Q: What does r2SCAN+rVV10 give for a shorted capacitor of tetragonal (P4mm) BaTiO3 (001) between SrO-ended SrRuO3(001) electrodes (17 cation planes thick, ending in TiO2, cubic perovskite SrRuO3 strained to fit the film, abrupt single-domain model, at the interface that the polarization points away from) (remark: not checked against measurements)?
A: The Ti(film)–O(electrode) contacts per unit interface area is 6.4 per nm², the min. contact length (film Ti to electrode O) is 1.98 angstrom, the average Ti(film)–O(electrode) contact distance is 1.98 angstrom, the O(film)–Sr(electrode) contacts per unit interface area is 25.4 per nm², the min. contact length (film O to electrode Sr) is 2.69 angstrom and the average O(film)–Sr(electrode) contact distance is 2.69 angstrom.

Task: estimate the r2SCAN+rVV10 result for a shorted capacitor of tetragonal (P4mm) PbTiO3 (001) between SrO-ended SrRuO3(001) electrodes (17 cation planes thick, ending in TiO2, cubic perovskite SrRuO3 strained to fit the film, abrupt single-domain model, with Sn in place of all the outermost cations at its top interface, polarized away from the top interface, at the interface that the polarization points toward) (remark: not checked against measurements).
Answer: Ti(film)–O(electrode) contacts per unit interface area 6.6 per nm², min. contact length (film Ti to electrode O) 1.81 angstrom, average Ti(film)–O(electrode) contact distance 1.81 angstrom, O(film)–Sr(electrode) contacts per unit interface area 26.6 per nm², min. contact length (film O to electrode Sr) 2.95 angstrom and average O(film)–Sr(electrode) contact distance 2.95 angstrom